DFT results

We ran HSE06-D3(BJ)//r²SCAN+rVV10 with a ωB97M-V cluster correction on the etch step (*Ge)(*Si)(*SiF)GeF + HF(g) → (*Si)(*SiF)GeF2 + *GeH (HF breaking the Ge-Ge back bond) on Si$_{0.5}$Ge$_{0.5}$(100)(2×1) with two F per dimer (one on each atom) (at the Ge that starts bonded to F at 1.75, Si at 2.40, Si at 2.47 and Ge at 2.43 Å, whose 2.43 Å bond breaks, 1.22 nm² cell) (remark: r2SCAN+rVV10 missed its lab check on barriers; one random arrangement of the alloy) and found that its activation barrier (from the adsorbed state) is 1.96 eV, its transition-state energy (relative to the separated reactants) is 1.47 eV and its reverse barrier is 1.17 eV.
When CH$_{2}$CHO* dissociation to CH$_{2}$CO* + H* at the (111) surface of platinum is calculated with RPBE//rev-vdW-DF2 (remark: not checked against measurements), the reaction energy (each species adsorbed separately) is -0.67 eV.
When the reaction H* + H* → H2(g) (recombinative desorption) at two top atoms that face each other across a trough (In-H and Sb-H) on otherwise uncovered (110) surface of InSb (1.80 nm² cell) is calculated with r²SCAN+rVV10, the zero-point correction to the activation barrier is -0.08 eV and the zero-point correction to the reaction energy (to the separated products) is -0.06 eV.
When F on O's site next to Zr on La's site in hexagonal La2O3 (P-3m1) (charge -1, spin 1/2, on the O site with 6 La at a mean 2.73 Å, about C1 symmetry, nucleus: La with 7 O at 2.31 to 2.78 Å, 6.68 Å from the atom with the most spin) is calculated with HSE06 (remark: the cell is far too small for this state; the isotropic part lacks core polarization), the principal ¹³⁹La hyperfine value (smallest in size) is 18.8 MHz, the principal ¹³⁹La hyperfine value (middle in size) is 19.6 MHz and the principal ¹³⁹La hyperfine value (largest in size) is 19.7 MHz.
We ran optB88-vdW//rev-vdW-DF2 on H$_{2}$* dissociation to 2 H* on acac/Ru(10$\bar{1}$5) at 2.4 acac/nm² (1.69 nm² cell, acac: acetylacetonate) (remark: the same calculation in rev-vdW-DF2 missed its lab check on clean surfaces' barriers; the clean surface's cell may differ in width) and found that its energy of the transition state less that on the clean surface, both relative to the gas is 0.09 eV.
When Be on C's site in 4H-SiC (P63mc) (4H polytype, charge +1, spin 3/2, on the quasi-cubic site of C, about C3v symmetry, nucleus: Si with 3 C at 1.87 Å and 1 Be at 2.10 Å, 2.1 Å from the atom with the most spin, mean of 3 alike) is calculated with DD-PBE0 on HSE06 geometries (remark: this charge is never the stable one), the net spin on the atom (in its Voronoi cell) is 0.211 electrons.
When the ligand transfer F* + AlCl(CH3)2 → Cl* + AlF(CH3)2, which hands Cl to a top Zr atom (originally bonded to 6 F) on a-ZrF$_{4}$ (1.39 nm² cell) is calculated with r²SCAN+rVV10 (remark: one site of one small amorphous model), the Cl-Zr distance at the transition state (a bond that the reaction forms) is 2.39 Å, the Al-F distance at the transition state (a bond that the reaction forms) is 1.75 Å, the Al-Cl distance at the transition state (a bond that the reaction breaks) is 3.17 Å, the F-Zr distance at the transition state (a bond that the reaction breaks) is 2.18 Å and the lower bound on the transition state's imaginary frequency is 75 cm-1.
When a tin-for-hafnium substitution neighboring a titanium-for-hafnium substitution in monoclinic HfO$_{2}$ (charge -1, spin 1/2, about C1 symmetry, nucleus: O with 3 Hf at 2.12 to 2.21 Å and 1 Ti at 2.19 Å, 2.19 Å from the atom with the most spin) is calculated with DD-PBE0 on HSE06 geometries, the isotropic ¹⁷O hyperfine coupling a is 2.34 MHz, the axial ¹⁷O hyperfine coupling b (A∥ = a + 2b) is -1.88 MHz, the quadrupole coupling eQVzz/h of ¹⁷O is -0.63 MHz and the net spin on the atom (in its Voronoi cell) is 0.015 electrons.